DFT results

At the rev-vdW-DF2 level, CH3C(CH3)OH* on Ru(0001) shows a net QTAIM charge on the adsorbate of -0.20 e, a ΔΦ_ads at an area of 1.02 nm² per adsorbate of -0.76 eV and a highest unscaled harmonic adsorbate frequency ω_max of 3492 cm⁻¹.
According to rev-vdW-DF2, H atom adsorbed on Mo(110) at a (CH3)3CN precoverage of 1.7 nm⁻² (periodic surface cell of 1.75 square nanometres) has a net QTAIM charge on the adsorbate of -0.47 e, an adsorbate-induced work function change of 0.00 eV and a highest unscaled harmonic adsorbate frequency ω_max of 1095 cm⁻¹.